{"formula": "Mg4Ir2SnGe", "sg": "P-6m2", "xc": "r²SCAN", "average Bader charge of Mg [e]": 1.55, "average Bader charge of Ir [e]": -2.94, "average Bader charge of Sn [e]": -0.02, "average Bader charge of Ge [e]": -0.31}
{"formula": "SrRhPdAs2", "sg": "I-4m2", "xc": "r²SCAN", "average Bader charge of Sr [e]": 1.43, "average Bader charge of Rh [e]": -0.37, "average Bader charge of Pd [e]": -0.32, "average Bader charge of As [e]": -0.37}
{"formula": "W5Mo7", "sg": "C2/m", "xc": "r²SCAN", "average Bader charge of W [e]": -0.09, "average Bader charge of Mo [e]": 0.06}
{"formula": "Ra2CaReO6", "sg": "Fm-3m", "xc": "r²SCAN", "average Bader charge of Ra [e]": 1.63, "average Bader charge of Ca [e]": 1.57, "average Bader charge of Re [e]": 2.82, "average Bader charge of O [e]": -1.27}
{"formula": "C6H24Cl6N3Sb", "sg": "P-1", "xc": "r2SCAN+rVV10", "average Bader charge of N [e]": -1.13, "average Bader charge of H [e]": 0.21, "average Bader charge of Sb [e]": 1.67, "average Bader charge of C [e]": 0.14, "average Bader charge of Cl [e]": -0.68}
{"formula": "Sr2PaO4", "sg": "Pbam", "xc": "r²SCAN", "average Bader charge of Sr [e]": 1.56, "average Bader charge of Pa [e]": 2.58, "average Bader charge of O [e]": -1.42}
{"formula": "RbHgInCl4", "sg": "P21/m", "xc": "r2SCAN+rVV10", "average Bader charge of Rb [e]": 0.88, "average Bader charge of Hg [e]": 0.02, "average Bader charge of In [e]": 1.65, "average Bader charge of Cl [e]": -0.64}
{"formula": "Ca2Rh3Si5", "sg": "C2/c", "xc": "r²SCAN", "average Bader charge of Ca [e]": 1.38, "average Bader charge of Rh [e]": -1.19, "average Bader charge of Si [e]": 0.16}
{"formula": "Fr4KCl5", "sg": "Immm", "xc": "r2SCAN+rVV10", "average Bader charge of Fr [e]": 0.86, "average Bader charge of K [e]": 0.87, "average Bader charge of Cl [e]": -0.86}
{"formula": "La3Cu2In7", "sg": "Cmmm", "xc": "r²SCAN", "average Bader charge of La [e]": 1.40, "average Bader charge of Cu [e]": -0.58, "average Bader charge of In [e]": -0.43}
{"formula": "Rh3CuAl4", "sg": "Pmmm", "xc": "r²SCAN", "average Bader charge of Rh [e]": -2.26, "average Bader charge of Cu [e]": -1.13, "average Bader charge of Al [e]": 1.98}
{"formula": "RbNpS2", "sg": "P63/mmc", "xc": "r2SCAN+rVV10", "average Bader charge of Rb [e]": 0.80, "average Bader charge of Np [e]": 1.88, "average Bader charge of S [e]": -1.34}
{"formula": "TlCu2O2(SeO4)2", "sg": "C2/m", "xc": "r²SCAN", "average Bader charge of Tl [e]": 0.90, "average Bader charge of Cu [e]": 1.43, "average Bader charge of Se [e]": 2.92, "average Bader charge of O [e]": -0.96}
{"formula": "Sr2Ni3IrSb4", "sg": "P-4m2", "xc": "r²SCAN", "average Bader charge of Sr [e]": 1.40, "average Bader charge of Ni [e]": -0.33, "average Bader charge of Ir [e]": -1.06, "average Bader charge of Sb [e]": -0.18}
{"formula": "calcium oxide", "sg": "Cmcm", "xc": "r²SCAN", "average Bader charge of Ca [e]": 1.52, "average Bader charge of O [e]": -1.52}
{"formula": "Ba3Ag3Sn8", "sg": "C2/m", "xc": "r²SCAN", "average Bader charge of Ba [e]": 1.23, "average Bader charge of Ag [e]": -0.37, "average Bader charge of Sn [e]": -0.32}
{"formula": "Sr2Pd5Cu5", "sg": "Pmmm", "xc": "r²SCAN", "average Bader charge of Sr [e]": 1.38, "average Bader charge of Pd [e]": -0.52, "average Bader charge of Cu [e]": -0.04}
{"formula": "Ba2InGa4Ge3", "sg": "P-4m2", "xc": "r²SCAN", "average Bader charge of Ba [e]": 1.26, "average Bader charge of In [e]": -0.15, "average Bader charge of Ga [e]": -0.10, "average Bader charge of Ge [e]": -0.65}
{"formula": "Mn3VS6", "sg": "R3", "xc": "r²SCAN", "average Bader charge of Mn [e]": 1.34, "average Bader charge of V [e]": 1.53, "average Bader charge of S [e]": -0.93}
{"formula": "La2Rh4SnP3", "sg": "P-4m2", "xc": "r²SCAN", "average Bader charge of La [e]": 1.58, "average Bader charge of Rh [e]": -0.52, "average Bader charge of Sn [e]": 0.52, "average Bader charge of P [e]": -0.53}
{"formula": "K7BaLu2B15O30", "sg": "R32", "xc": "r²SCAN", "average Bader charge of K [e]": 0.88, "average Bader charge of Ba [e]": 1.66, "average Bader charge of Lu [e]": 2.30, "average Bader charge of B [e]": 2.41, "average Bader charge of O [e]": -1.62}
{"formula": "CsTl2Bi", "sg": "Pmmn", "xc": "r2SCAN+rVV10", "average Bader charge of Cs [e]": 0.69, "average Bader charge of Tl [e]": -0.04, "average Bader charge of Bi [e]": -0.61}
{"formula": "Ca2LaYSe4", "sg": "P2/m", "xc": "r2SCAN+rVV10", "average Bader charge of Ca [e]": 1.44, "average Bader charge of La [e]": 1.57, "average Bader charge of Y [e]": 1.76, "average Bader charge of Se [e]": -1.55}
{"formula": "C16H16N2S2", "sg": "P-1", "xc": "r2SCAN+rVV10", "average Bader charge of C [e]": 0.06, "average Bader charge of H [e]": 0.11, "average Bader charge of N [e]": -1.29, "average Bader charge of S [e]": -0.05}